IrPt<sub>7</sub> (space group Fm-3m), neutral antisite Pt on the Ir sublattice (PtIr), Ir-rich limit, 32-atom supercell by DFT (PBEsol) (remark: doubtful) → defect formation energy -0.5 eV
In<sub>6</sub>AlSb<sub>7</sub> (space group Imm2), neutral vacant In site (VIn) (site 3 of 3), 28-atom supercell, referenced to the pure elements by DFT (PBEsol) → defect formation energy 2.2 eV
Zr4SnC2Sb (space group P-6m2), neutral Zr vacancy (site 2 of 2), 32-atom cell, from the pure elements by hybrid DFT (HSE06) (remark: doubtful: it includes the strain energy of another functional's geometry) → defect formation energy 4.8 eV
WMo<sub>3</sub>S<sub>4</sub>Se<sub>4</sub> (space group P-6m2), neutral antisite Se on the S sublattice (SeS) (site 2 of 2), 36-atom supercell, referenced to the pure elements by PET-MAD-S 1.6+D3(BJ) (machine-learned potential) → defect formation energy 0.4 eV
BeAl<sub>2</sub>Te<sub>4</sub> (space group I-4), neutral interstitial Xe (Xe<sub>i</sub>), 35-atom supercell, referenced to the pure elements by AM05 (remark: doubtful: it includes the strain energy of another functional's geometry) → defect formation energy 4.2 eV
Au<sub>2</sub>Zn<sub>2</sub>In (space group I4/mmm), neutral antisite Au on the Zn sublattice (AuZn), 25-atom supercell, referenced to the pure elements by PET-OMAD-S (machine-learned potential) → defect formation energy 0.2 eV
Mo<sub>4</sub>SSe<sub>3</sub>Te<sub>4</sub> (space group P1), neutral antisite Se on the Te sublattice (SeTe) (site 1 of 4), 24-atom supercell, referenced to the pure elements by hybrid DFT (HSE06) (remark: doubtful: it includes the strain energy of another functional's geometry) → defect formation energy -0.6 eV
Pb<sub>3</sub>SnSeTe<sub>3</sub> (space group Pmm2), neutral Te interstitial (Te<sub>i</sub>), 32-atom supercell, referenced to the pure elements by MS2 (remark: doubtful: it includes the strain energy of another functional's geometry) → defect formation energy 1.0 eV
Ga<sub>8</sub>PAs<sub>4</sub>Sb<sub>3</sub> (space group Cm), neutral vacant As site (VAs) (site 4 of 4), 32-atom supercell, referenced to the pure elements by r2SCAN+D3(BJ) → defect formation energy 3.3 eV
KGaCr<sub>2</sub>O<sub>8</sub> (space group C2/m), neutral vacant Cr site (VCr), 36-atom supercell, referenced to the pure elements by DFT (PBEsol) → defect formation energy 10.4 eV
SrSnS<sub>3</sub> (space group Cmcm), neutral S interstitial (S<sub>i</sub>), 30-atom supercell, referenced to the pure elements by PET-OMAD-S+D3(BJ) (machine-learned potential) → defect formation energy 1.1 eV
Sr<sub>2</sub>In<sub>2</sub>Bi<sub>2</sub>As (space group C2/m), neutral vacant As site (VAs), 28-atom supercell, referenced to the pure elements by r2SCAN+SOC (remark: doubtful: it includes the strain energy of another functional's geometry) → defect formation energy 2.0 eV